As₂Mg₂O₈Sr (R3̄, #148); r2SCAN; hole mass (harmonic mean over directions) 3.066 m_e
calcium molybdenum oxide Ca₃MoO₆ (R3, #146); PBEsol (remark: doubtful); hole mass (harmonic mean over directions) 4.526 m_e
SnN3Cl (P21/m); WC; hole mass (harmonic mean over directions) 0.608 m_e
CdSTe₂Zn₂ (I4̄m2, #119); GLLB-SC; hole mass (harmonic mean over directions) 0.239 m_e
KInCl4 (I41/a); PBEsol (remark: doubtful); hole mass (harmonic mean over directions) 2.604 m_e
Y2SeS2 (C2/m); LDA; hole mass (harmonic mean over directions) 0.504 m_e
Al₄GeO₈ (C2/m, #12); r2SCAN; hole mass (harmonic mean over directions) 4.436 m_e
sodium gold hafnium telluride NaAu₃HfTe₄ (P4̄3m, #215); MS1; hole mass (harmonic mean over directions) 0.287 m_e
silver hafnium selenide Ag₂HfSe₃ (Imm2, #44); MS-B86bl; hole mass (harmonic mean over directions) 0.514 m_e
AgH₆LiNaRh (P3m1, #156); LDA; hole mass (harmonic mean over directions) 0.679 m_e; shear modulus (Hill average) 13.02 GPa; Young's modulus (Hill average) 32.30 GPa; highest zone-centre vibration of the computed cell 1906 cm⁻¹; Poisson's ratio (Hill average) 0.241
ordered IrBiTe₀.₂₅Se₀.₇₅ (R3, #146); mBEEF; hole mass (harmonic mean over directions) 0.296 m_e
Na2Ga2O2SSe (Pm); LDA; hole mass (harmonic mean over directions) 0.691 m_e
AlSSbSi (P3m1, #156); TASK (remark: doubtful); hole mass (harmonic mean over directions) 0.224 m_e
ordered BaZr₀.₅Ti₀.₅S₃ (Fm3̄m, #225); r2SCAN (remark: doubtful: the gap is so narrow that the bands may be inverted); hole mass (harmonic mean over directions) 0.585 m_e
Pb2CrSbO6 (C2/m); HSE06; hole mass (harmonic mean over directions) 1.280 m_e; largest spin moment on one atom 2.607 μB
potassium sodium lanthanum iodide KNa₂LaI₆ (R3, #146); r2SCAN+D3(BJ) (remark: doubtful); hole mass (harmonic mean over directions) 1.252 m_e
Au3VS2Te2 (Cmm2); mBEEF; hole mass (harmonic mean over directions) 0.333 m_e
BCu₂InTe₄ (I4̄, #82); r2SCAN; hole mass (harmonic mean over directions) 0.203 m_e; highest zone-centre vibration of the computed cell 469.0 cm⁻¹
Ca2MgPAs (Cmc21); r2SCAN+D4; hole mass (harmonic mean over directions) 1.258 m_e
rubidium magnesium copper selenide RbMgCuSe₂ (Cmme, #67); HSE06 (remark: doubtful); hole mass (harmonic mean over directions) 1.128 m_e
Al₂S₂Te (Cc, #9); TASK; hole mass (harmonic mean over directions) 1.093 m_e
ordered In₀.₂₅Ga₀.₅Al₀.₂₅Sb (P3m1, #156); r2SCAN+D3(BJ) (remark: doubtful: the gap is so narrow that the bands may be inverted); hole mass (harmonic mean over directions) 0.090 m_e
P₂STe₂ (R3̄m, #166); r2SCAN+D3(BJ); hole mass (harmonic mean over directions) 0.250 m_e
calcium scandium oxide Ca₄Sc₆O₁₃ (I4̄3m, #217); TM (remark: doubtful); hole mass (harmonic mean over directions) 5.669 m_e
rubidium gold bromide Rb₂AuBr (Cmcm, #63); r2SCAN+SOC; hole mass (harmonic mean over directions) 1.036 m_e
sodium silver fluoride NaAgF₂ (P2₁/m, #11); PBEsol (remark: doubtful); hole mass (harmonic mean over directions) 2.785 m_e
CdSTe₅Zn₅ (Cm, #8); PBEsol; hole mass (harmonic mean over directions) 0.226 m_e; shear modulus (Hill average) 22.01 GPa; Young's modulus (Hill average) 57.69 GPa; highest zone-centre vibration of the computed cell 290.6 cm⁻¹; Poisson's ratio (Hill average) 0.310; longitudinal speed of sound in a polycrystal 3.772 km/s
strontium lead selenide SrPbSe₂ (R3̄m, #166); r2SCAN; hole mass (harmonic mean over directions) 0.368 m_e
Ca3ZnO4 (Pm-3m); PBEsol (remark: doubtful); hole mass (harmonic mean over directions) 1.056 m_e
Cd2Zn2SeTe3 (R3m); r2SCAN; hole mass (harmonic mean over directions) 0.243 m_e
calcium indium aluminum telluride CaInAlTe₄ (P4/nbm, #125); r2SCAN; hole mass (harmonic mean over directions) 0.531 m_e
thallium indium iodide TlIn₄I₅ (Immm, #71); LDA (remark: doubtful); hole mass (harmonic mean over directions) 0.193 m_e